At the LC-ωPBE-D3(BJ)/SMD//B3LYP-D4 level, H3PO4-induced splitting of Sn(OH)3-OSn(OH)3 (SnO2 model cluster) at its Sn–O bond under aqueous conditions (2 further explicit waters, etchant at 1 mol/L, a path on which the metal first binds the new group) (remark: this method missed its lab check; rough, as its top isn't a saddle; the metal has fewer neighbors than in many solids, so may react far more easily than its film; the metal may hold too few waters; ωB97M-V's barriers on metals are below measured ones; forms with a further bridge, which can be much lower, were left out) shows a Δ‡G at 25 °C (greatest increase from the reactants or any preceding local minimum) of 50.9 kJ/mol and a log10 k (Eyring, per bond, k in s⁻¹, 25 °C, 1 M etchant) of 3.9.
At the rev-vdW-DF2 level, the formation of CH3CHI* and H* from CH3CH2I* on the Ir(111) slab with EtCp preadsorbed at a surface density of 1.9 nm⁻² (1.61 nm² cell) (remark: a reactant or product has no intact minimum) shows a breaking C-H bond distance at the TS of 1.27 Å, an imaginary frequency of the transition state (magnitude, rigid slab) of 352 cm-1, a net adsorbate charge at the transition state from Bader analysis of 0.12 e and a zero-point energy correction to the forward activation energy of -0.12 eV.
At the PBE0-D3(BJ)//ωB97X-D3(BJ) level, the gas-phase insertion Ta(CH3)3Cl2 + SiCl2 → Ta(SiCl2CH3)(CH3)2Cl2 (remark: the same calculation in ωB97M-V missed its lab check on transition metals' reaction enthalpies) shows a heat of reaction ΔH at 298 K of -180.7 kJ/mol.
At the rev-vdW-DF2//r²SCAN+rVV10 level, the reaction I(g) → I(surface) on (111) surface of CoSi2, terminated by a Si-Co-Si trilayer and initially bare, after adsorbing 8.2 I per square nanometre (1.10 nm² cell) (remark: not checked against measurements) shows a mean ΔE_rxn from zero up to this coverage of -2.31 eV.
At the rev-vdW-DF2 with spin-orbit coupling level, a heterobilayer of monolayer H-MoTe2 over a polar monolayer of CuGaP2Se6 (√3×√3 on 1×1 cells, rotated by 30°, the polar layer strained to fit, the polar layer's dipole away from H-MoTe2, which lies on its side without the Cu) (remark: not checked against measurements; the polarity is only the starting one, as the polar layer doesn't keep both) shows a valence band offset (H-MoTe2's edge minus the polar layer's) of 0.012 eV, a valence band edge of H-MoTe2 relative to the vacuum below the polar layer of -4.944 eV, a conduction band offset (H-MoTe2's edge minus the polar layer's) of 0.462 eV and a conduction band edge of H-MoTe2 relative to the vacuum below the polar layer of -3.915 eV.
According to DD-r²SCAN, the Sr_Al defect in wurtzite AlN (net spin 2 μB at charge +1 and 1 μB at charge 0) (remark: such values missed their lab check) has an emission linewidth at 0 K for electron capture by the +1 charge state of 0.49 eV.
According to HSE06-D3(BJ)//r²SCAN+rVV10, the etch reaction SnF4(s) + Htfac(g) → SnF3(tfac)(g) + HF(g) (tfac = trifluoroacetylacetonate) of bulk SnF4 [I4/mmm] (remark: only r2SCAN+rVV10 has a lab check's verdict) has a total reaction energy per atom removed of 1.46 eV.
At the PBE0-D3(BJ)/SMD//B3LYP-D4 level, H3PO4-induced splitting of SiF3-OSiH3 (SiO2 model cluster) at its Si–O bond under aqueous conditions (no further explicit waters, etchant at 1 mol/L, associative path) (remark: this method missed its lab check) shows a free energy of the pre-reaction complex with respect to the isolated reactants at 25 °C of 24.6 kJ/mol, a Gibbs free energy of the first transition state (Si-O bond formation) relative to the separated reactants at 25 °C of 30.8 kJ/mol, a G_rel of the 1st intermediate (adduct, T = 25 °C, referenced to separated reactants) of 23.0 kJ/mol, a G(INT2, adduct) − G(separated reactants) at 25 °C of 44.7 kJ/mol, a G_rel of the 3rd TS (Si-O bond-breaking step, T = 25 °C, zero at isolated reactants) of 57.3 kJ/mol and a ΔG(separated reactants → product complex) at 25 °C of 38.3 kJ/mol.
According to binary-encounter-Bethe (BEB) theory on G0W0 levels//ωB97X-D3(BJ), gaseous TaCl4(OSiMe3) (name: tetrachloro(trimethylsiloxo)tantalum) (remark: not checked against measurements) has a 12 eV total electron ionisation (EI) cross-section of 0.504 Å², a 15 eV total electron ionisation (EI) cross-section of 3.99 Å², a 20 eV total electron ionisation (EI) cross-section of 11.9 Å², a 30 eV total electron ionisation (EI) cross-section of 22.4 Å², a 50 eV total electron ionisation (EI) cross-section of 30.5 Å² and a 70 eV total electron ionisation (EI) cross-section of 32.0 Å².
At the r²SCAN on r²SCAN+rVV10 geometries level, a free-standing (101) slab of tetragonal (P42/nmc) HfO2 with 5 cation layers (indexed on a 3.6 × 3.6 × 5.2 Å cell, with 1 × (O replaced by 2 Cl) on each face per 45 Å² cell) (remark: not checked against measurements; the bare film is only metastable) shows a surface reaction energy for HCl on the bare film, per O swapped for 2 Cl with H2O eliminated (negative if downhill) of -2.089 eV.
At the RPBE level, a single Ni adatom at a B step (with a triangular microfacet) of Rh(111) (remark: the same calculation in r2SCAN+rVV10 missed its lab check on barriers) shows a hop barrier on the terrace at the top of the step of 0.158 eV, a step-edge diffusion barrier (hopping along the step's foot) of 0.460 eV, a step-edge crossing barrier for a downward hop, referenced to the adatom at the upper edge of 0.481 eV, a saddle-point energy for hopping down the step relative to the terrace-diffusion saddle point of 0.342 eV, a step-descent barrier by exchange, from the upper step edge of 0.480 eV and an EES (exchange), descent saddle relative to terrace saddle of 0.341 eV.
According to HSE06, the Cu_Ti defect in rutile TiO2 [P4_2/mnm] (net spin 2 μB at charge -1 and 1 μB at charge -2) (remark: depends on the cell's size; the host also self-traps holes; such energies were too low in their lab check) has an Eem for hole capture at q = -2 (vertical, if radiative) of 0.05 eV and an E_opt (vertical), hole photoionization to the valence band from charge -1 of 1.73 eV.
At the PBEsol level, a 4-atom Mo cluster on bare β-Si3N4(0001) (lowest form found, unreacted with the surface) (remark: the same calculation in r2SCAN+rVV10 missed its lab check; an atom lies within the surface; includes a change of depth between the clusters; the intact adatom is only metastable; the surface is metastable, as it has a lower form) shows a reaction energy for cluster(N) → cluster(N−1) + isolated adatom, all adsorbed of 0.12 eV.
At the ωB97X-D3(BJ) level, the gas-phase oxidative addition Rh(acac) + HF → RhH(acac)F (acac: acetylacetonate) (remark: a ground state's spin is unsure) shows a standard entropy of activation at 298 K (p° = 1 bar) on the triplet surface with respect to infinitely separated reactants of -130.1 J/(mol K) and a zero-point energy contribution to the activation enthalpy relative to the separated reactants on the triplet pathway of -5.3 kJ/mol.
At the r²SCAN+rVV10 level, a surface O atom (bonded to H and 3 La; donating an H bond to Br; 0.4 Å above the adsorbate-free surface's top heavy atom) beside reacted HBr (split into Br (on La) and H (on O)) on clean (0001) surface of hexagonal La2O3 (coverage 0.83 per nm²) (remark: other products may be lower) shows an internuclear distance of the oxygen-hydrogen bond of 0.97 Å, a length of the shortest oxygen–lanthanum bond of 2.45 Å, a longest O–La bond of 2.61 Å and a H-to-acceptor separation in the H bond donated to bromine of 2.57 Å.
According to HSE06, Va_W-H_i in tungstenite (WS2) [P6_3/mmc] (2H polytype, at the measured lattice, charge -2, Cs symmetry) has a length of the defect's H-S bond of 1.350 Å.
At the PBEsol on HSE06 geometries level, Ca_Ga-Va_O in beta-Ga2O3 (charge +3, spin 1, on the Ga site with 4 O at a mean 1.84 Å and the O site with 3 Ga at a mean 1.91 Å, about C1 symmetry, nucleus: Ga with 6 O at 1.92 to 2.07 Å, 2.07 Å from the atom with the most spin, mean of 2 alike) (remark: the sign means little, as η is near 1) shows a ⁶⁹Ga quadrupole coupling constant of -11.5 MHz.
At the ωB97M-V/SMD//B3LYP-D4 level, the aqueous cleavage of the Sn-O bond of Sn(OH)3-OSn(OH)3 (a cluster model of SnO2) by acetic acid (3 further explicit waters, etchant at 1 mol/L, a path on which the metal first binds the new group) (remark: this method missed its lab check; the change with temperature is unreliable; the metal has fewer neighbors than in many solids, so may react far more easily than its film; the metal may hold too few waters; ωB97M-V's barriers on metals are below measured ones; forms with a further bridge, which can be much lower, were left out) shows a Gibbs free energy barrier at 80 °C (largest rise from the reactants or any preceding minimum, including off-path minima) of 49.2 kJ/mol.
At the ωB97M-V/SMD//B3LYP-D4 level, the Zr-O bond-breaking step in wet etching of ZrO2 (modeled by the Zr(OH)3-OZr(OH)3 cluster) by liquid water (no further explicit waters, etchant at 1 mol/L, hydrolysis) (remark: this method missed its lab check; includes the metal's uptake of water; the metal may hold too few waters; forms with a further bridge, which can be much lower, were left out) shows an E_elec(RC) rel. to isolated reactants of -49.5 kJ/mol, a TS electronic energy relative to free reactants (Zr-O bond breaking) of 3.2 kJ/mol and an electronic energy of the exit-channel complex relative to the separated-reactant asymptote of -1.5 kJ/mol.
At the r²SCAN on HSE06 geometries level, Hf_Al-Va_Al in α-Al2O3 (charge -1, spin 1/2, about C1 symmetry, nucleus: O with 3 Al at 1.87 to 1.99 Å, with the most spin) shows a ¹⁷O CQ of -11.1 MHz and a Voronoi spin population of the atom of 0.706 electrons.
At the r2SCAN level, Mg_Zn-Si_Zn in B4 ZnO (charge +2, Cs symmetry, local vibrational mode: the 3rd highest of 9 found about its light atoms) (remark: its lab check passed, but had no case like this; further local modes may be missing) shows an isotopic shift Δν in the harmonic approximation (³⁰Si relative to ²⁸Si at the Si atom of the defect) of -12.2 cm-1 and a change in harmonic vibrational frequency on ¹⁸O labelling of one ¹⁶O lying 1.67 Å from the Si of the defect of -13.2 cm-1.
According to PBEsol, tetragonal (P42/nmc) ZrO2 with Sr on 6.25% of the cation sites and compensating vacancies on 3.12% of the O sites (clamped to the polar phase's (111) plane at +2% biaxial strain, in its own lowest orientation, one quasi-random Zr30Sr2O62 cell) (remark: not checked against measurements; the tetragonal cell has distorted in this method) has a smallest pseudocubic lattice constant of 5.130 Å and a largest pseudocubic lattice parameter of 5.240 Å.
At the r²SCAN on HSE06 geometries level, Fe_Ga-In_Ga in wurtzite GaN (charge 0, spin 5/2, about Cs symmetry, nucleus: Ga with 4 N at 1.94 to 1.96 Å, 3.19 Å from the atom with the most spin, mean of 2 alike) (remark: the isotropic part lacks core polarization; in a test radical the isotropic part was over 25% off the all-electron value) shows a ⁶⁹Ga isotropic hyperfine coupling of 7.13 MHz and a ⁶⁹Ga anisotropic hyperfine parameter b (A∥ = a + 2b) of 1.03 MHz.
At the HSE06 on r²SCAN+rVV10 geometries level, boron and yttrium co-doped zinc blende AlN, 8.33 at.% B and 8.33 at.% Y on the cation sublattice (stress-free, one quasi-random Al40B4Y4N48 cell) (remark: not checked against measurements) shows a highest occupied level relative to that of the wurtzite phase, aligned at the anions of -0.15 eV and a conduction band minimum relative to that of the wurtzite phase, anion-aligned of -0.90 eV.
At the r²SCAN ΔSCF on r²SCAN+rVV10 geometries level, a C atom (bonded to 2 H and 2 C) of intact adsorbed (3-aminopropyl)triethoxysilane on dehydrated a-SiO2 surface carrying free OH groups (1.4 per nm²) alongside strained, exposed Si atoms (coverage 0.69 per nm²) (remark: its lab check passed, but had no case like this; one small patch, and a learned potential made the glass; the surface is metastable, as it has a lower form) shows a C 1s binding energy (referenced to the vacuum level of the adsorbate-free surface, calibrated to one measured line) of 291.04 eV.
According to ωB97M-V/SMD//B3LYP-D4, the aqueous cleavage of the Si-O bond of Si(CH3)(OH)2-OSiH3 (a cluster model of a low-k organosilicate) by acetic acid (3 further explicit waters, etchant at 1 mol/L, associative path) (remark: this method missed its lab check) has a gas-phase electronic contribution to ΔG‡ at 25 °C of 2.5 kJ/mol, a solvation contribution to the Gibbs free energy of activation (implicit solvent, 25 °C) of 19.7 kJ/mol, a zero-point energy contribution to the Gibbs free energy of activation at 25 °C of 6.3 kJ/mol, a finite-temperature enthalpy correction to the Gibbs free energy barrier (without ZPVE) at 25 °C of -0.3 kJ/mol and a −TΔ‡S (25 °C) of 53.8 kJ/mol.
At the harmonic transition-state theory on r²SCAN+rVV10//rev-vdW-DF2 level, RuCl2(CO)3* → RuCl2(CO)2* + CO* on CH3-precovered Ru(0001) (3.9 CH3/nm²) (1.02 nm² cell) (remark: the same calculation in rev-vdW-DF2 missed its lab check on clean surfaces' barriers; it may split as it lands; may be too fast, as any rise to the separated fragments isn't counted) shows a log10(k1/s⁻¹), forward step, T = 200 °C of 10.3, a log10(k1/s⁻¹), forward step, T = 300 °C of 10.7 and a log10(k1/s⁻¹), forward step, T = 400 °C of 10.9.
According to optB86b-vdW on r²SCAN geometries, beryllium diffusing interstitially in trigonal W2C [P-31m] (remark: not checked against measurements) has a migration energy in the (001) plane of 2.03 eV, a barrier to long-range 3D migration of 2.63 eV and a highest saddle-point energy along the Be diffusion path relative to bulk Be of 3.62 eV.
According to HSE06 ΔSCF on r²SCAN+rVV10 geometries, a Cl atom (bonded to 2 Zr of the surface) of the adsorbed product of the step TiCl3* → TiCl2* + Cl* (earlier: TiCl4 dissociates at its bond to Cl) on bare m-ZrO2(-111) surface (coverage 0.75 per nm²) (remark: not checked against measurements; the product may have lower forms) has an EB(Cl 2p3/2) − EB(Cl 2p3/2, Cl bonded to Ti in TiCl4 gas) of -2.86 eV.
At the r2SCAN level, grain boundary diffusion of Hf along the Σ5 (210)[001] symmetric tilt grain boundary in fcc Cu (remark: this method missed its lab check) shows a ΔE_sub of Hf relative to the most stable Hf state there of 0.29 eV, a relative energy of the substitutional Hf–vacancy pair on Cu sites, referenced to the most stable Hf state there of 0.00 eV and a ΔE of the Hf interstitial or interstitialcy vs. the most stable Hf configuration there of 0.39 eV.
At the ωB97M-V/SMD//B3LYP-D4 level, the aqueous oxidation of the Ge-H bond of GeH2(GeH3)-H (a cluster model of germanium) by peracetic acid with HF (3 further explicit waters, etchant at 1 mol/L, its parts already together, one-step oxidation) (remark: this method missed its lab check) shows an E_elec(RC) rel. to isolated reactants of -21.9 kJ/mol and an electronic energy of the exit-channel complex relative to the separated-reactant asymptote of -427.2 kJ/mol.
According to DD-r²SCAN, Zr_Sc-Zr_Sc in bixbyite Sc2O3 (in its lowest form at each charge) (remark: not checked against measurements) has a (0/-) charge transition level above the VBM of 6.14 eV, a pressure derivative of the (0/-1) level position above the valence-band maximum of 16 meV/GPa and a pressure coefficient of EC − ε(0/-1) of -8 meV/GPa.